DFT results

DFT-r2SCAN run on a-InGaZnO4 (cooling rate 270 K/ps), O atom (bonded to 2 Ga and 1 Zn; 2.67 Å from the defect) at an O vacancy holding one H (charge -1; as H on metal; the missing O was bonded to 1 In, 1 Ga and 2 Zn; nearest metals Ga at 1.9 Å, In at 2.2 Å, Zn at 2.2 Å, Zn at 2.7 Å and Zn at 3.6 Å) (remark: such values missed their lab check; a learned potential made the glass; it may ionize in a larger cell; metals trap two of the electrons, and in HSE06 such forms are almost never as stable as charge +1) finished: ¹⁷O quadrupole coupling C_Q (eQV_zz/h) = 4.78 MHz, asymmetry η_Q of the quadrupole coupling tensor = 0.16